At the HSE06 level, Ag1 Cu1 Sb1 (#216) shows an elastic constant C44 of 25.71 GPa, a Poisson's ratio (Hill average) of 0.383, a longitudinal speed of sound in a polycrystal of 3.630 km/s, a transverse speed of sound in a polycrystal of 1.583 km/s and an elastic Debye temperature of 196.8 K. At the PBEsol level, Ca1 Cu3 (#166) (remark: without LO-TO splitting) shows a highest zone-center phonon of 251 cm-1. At the PBEsol level, Ba2 O6 Rh1 Ta1 (#225) shows a Poisson's ratio (Hill average) of 0.270, a longitudinal speed of sound in a polycrystal of 6.156 km/s, a transverse speed of sound in a polycrystal of 3.457 km/s and an elastic Debye temperature of 486.9 K. According to PET-MAD-S 1.6 (machine-learned potential), In1 S1 Se1 (#14) has a shear modulus (Hill average) of 17.48 GPa, a Young's modulus (Hill average) of 44.62 GPa, a Poisson's ratio (Hill average) of 0.276, a longitudinal speed of sound in a polycrystal of 3.451 km/s, a transverse speed of sound in a polycrystal of 1.919 km/s and an elastic Debye temperature of 213.9 K. At the PBEsol level, Mg3CdTe4 (P-4m2) shows a lowest optical phonon at the zone centre (negative if imaginary) of 34.98 cm⁻¹. According to HSE06, ordered Sn0.25Si0.625Ge0.125 (#6) has a volume of 23.8 Å³/atom. At the r²SCAN level, Hg1 Li2 S2 Se2 Si1 (#5) (remark: without LO-TO splitting) shows a highest zone-center phonon of 517 cm-1. At the r²SCAN level, ordered Ba2Zn0.25Cd0.75 (#12) shows a calculated band gap of 0.00 eV.